{"formula": "gaseous Al(OH)2", "case": "name: dihydroxoaluminium", "xc": "binary-encounter-Bethe (BEB) theory on G0W0 levels//ωB97X-D3(BJ)", "remark": "not checked against measurements", "σ_ion (total, electron impact, 10 eV) [Å²]": 0.199, "σ_ion (total, electron impact, 12 eV) [Å²]": 0.441, "σ_ion (total, electron impact, 15 eV) [Å²]": 1.26, "σ_ion (total, electron impact, 20 eV) [Å²]": 2.74, "σ_ion (total, electron impact, 30 eV) [Å²]": 4.80, "σ_ion (total, electron impact, 50 eV) [Å²]": 6.57}
{"formula": "gaseous CuH", "case": "name: copper monohydride", "xc": "binary-encounter-Bethe (BEB) theory on G0W0 levels//ωB97X-D3(BJ)", "remark": "not checked against measurements", "σ_ion (total, electron impact, 10 eV) [Å²]": 0.0656, "σ_ion (total, electron impact, 12 eV) [Å²]": 0.367, "σ_ion (total, electron impact, 15 eV) [Å²]": 0.951, "σ_ion (total, electron impact, 20 eV) [Å²]": 1.76, "σ_ion (total, electron impact, 30 eV) [Å²]": 2.82, "σ_ion (total, electron impact, 50 eV) [Å²]": 3.84}
{"formula": "gaseous BBr3(PMe3)", "case": "name: tribromo(trimethylphosphine)boron", "xc": "binary-encounter-Bethe (BEB) theory on G0W0 levels//ωB97X-D3(BJ)", "remark": "not checked against measurements", "σ_ion (total, electron impact, 10 eV) [Å²]": 0.291, "σ_ion (total, electron impact, 12 eV) [Å²]": 2.34, "σ_ion (total, electron impact, 15 eV) [Å²]": 6.23, "σ_ion (total, electron impact, 20 eV) [Å²]": 13.1, "σ_ion (total, electron impact, 30 eV) [Å²]": 22.0, "σ_ion (total, electron impact, 50 eV) [Å²]": 28.1}
{"formula": "gaseous SnMe3I", "case": "name: iodotrimethyltin", "xc": "binary-encounter-Bethe (BEB) theory on G0W0 levels//ωB97X-D3(BJ)", "remark": "not checked against measurements", "σ_ion (total, electron impact, 10 eV) [Å²]": 0.306, "σ_ion (total, electron impact, 12 eV) [Å²]": 1.79, "σ_ion (total, electron impact, 15 eV) [Å²]": 4.43, "σ_ion (total, electron impact, 20 eV) [Å²]": 9.33, "σ_ion (total, electron impact, 30 eV) [Å²]": 15.5, "σ_ion (total, electron impact, 50 eV) [Å²]": 19.4}